## a-InGaZnO4 (cooling rate 3 K/ps), O atom (bonded to 2 Ga and 1 Zn; 3.48 Å from the defect) at an O vacancy (charge +2; the missing O was bonded to 1 In and 2 Ga; nearest metals Ga at 2.2 Å, In at 2.5 Å, Ga at 2.7 Å, Ga at 3.2 Å and In at 3.7 Å)
DFT (r2SCAN) results
remark: not checked against measurements; a learned potential made the glass; includes a lasting rearrangement of the glass; without the cell's charged background, about 0.2 eV higher per unit of positive charge; with the core hole its sign may differ
initial-state chemical shift of the O 1s binding energy from its mean in the defect-free film: 0.61 eV
initial-state O 1s core-level shift (CLS) from the same atom's binding energy in the pristine structure: 0.44 eV